{"formula": "Ac₂SrS₄", "sg": "#63", "xc": "r²SCAN", "volume per atom [Å³/atom]": 30.5}
{"formula": "MnRe₂B₃", "sg": "#63", "xc": "PBE", "density [g/cm³]": 13.28, "E_hull (compound itself excluded from the hull) [meV atom⁻¹]": 120, "energy of cohesion [eV per atom]": 6.66, "Fermi-level density of states [per eV per atom]": 0.44}
{"formula": "SnNiCs₂Br₆", "sg": "#225", "xc": "r²SCAN+rVV10", "density [g/cm³]": 4.77, "E_hull (compound itself excluded from the hull) [meV atom⁻¹]": 18, "energy of cohesion [eV per atom]": 3.19}
{"formula": "Pb₂Fr₅F₉", "sg": "#155", "xc": "HSE06", "calculated energy gap [eV]": 4.42}
{"formula": "silver selenate", "sg": "#70", "xc": "r²SCAN+rVV10", "shear modulus [GPa]": 10, "Young's modulus E [GPa]": 29}
{"formula": "manganese(II,III) oxide", "sg": "#55", "xc": "r²SCAN+U", "net magnetic moment μ [μB/atom]": 0.00, "expt.": "Mn3O4 (spinel): saturation moment per atom 0.264 μB"}
{"formula": "Ac2NiFeO6", "sg": "Fm-3m", "xc": "r²SCAN+U", "enthalpy of formation [eV per atom]": -2.66}
{"formula": "MgBaGe", "sg": "#129", "xc": "r²SCAN", "density [g/cm³]": 4.51, "E_hull (compound itself excluded from the hull) [meV atom⁻¹]": -117, "energy of cohesion [eV per atom]": 3.19, "Fermi-level density of states [per eV per atom]": 0.08, "expt.": "density 4.56 g/cm³ (anti-PbFCl type, from cell volume, X-ray)"}
{"formula": "V₄ScC₄", "sg": "#87", "xc": "PBEsol", "volume per atom [Å³/atom]": 10.3}
{"formula": "Eu2PBr", "sg": "R-3m", "xc": "r²SCAN", "bulk elastic modulus [GPa]": 34}
{"formula": "Fe₂PrP₂", "sg": "#139", "xc": "r²SCAN", "bulk elastic modulus [GPa]": 96}
{"formula": "TaPtKTe₃", "sg": "#63", "xc": "r²SCAN", "enthalpy of formation [eV per atom]": -0.53}
{"formula": "O3-ScNaO₂", "xc": "r²SCAN", "net magnetic moment μ [μB/atom]": 0.00}
{"formula": "UNaO₂Br₂", "sg": "#38", "xc": "r²SCAN+U", "net magnetic moment μ [μB/atom]": 0.00}
{"formula": "AuNa₃S₂", "sg": "#167", "xc": "r²SCAN+rVV10", "net magnetic moment μ [μB/atom]": 0.00}
{"formula": "ZnRb₂SiS₄", "sg": "#121", "xc": "HSE06", "calculated direct gap Eg^dir [eV]": 4.71}